Calculated properties

* Pb3S2Te (No. 164): LDA (remark: without LO-TO splitting) top zone-centre optical mode 224 1/cm